{"formula": "PdCuIn4", "sg": "I422", "xc": "PBEsol", "average volume per atom [Å^3/atom]": 19.6}
{"formula": "InGa3Al2N6", "sg": "P3m1", "case": "C substituting for N (site 3 of 6), 1 in 18", "xc": "PW91", "remark": "doubtful: the moment doesn't fit the electron count, so bands are partly filled on this k-mesh", "total spin magnetic moment of the cell [μ_B]": 0.750, "highest spin moment of any atom [μ_B]": 0.280}
{"formula": "LiF", "sg": "Fm-3m", "case": "O substituting for F, 1 in 27", "xc": "r²SCAN+D3(BJ)", "total spin magnetic moment of the cell [μ_B]": 1, "highest spin moment of any atom [μ_B]": 0.760}
{"formula": "(010) TiWAl6 surface", "sg": "C2/m", "case": "7.6 Å thick film", "xc": "PBE", "E_vac − EF [eV]": 4.38}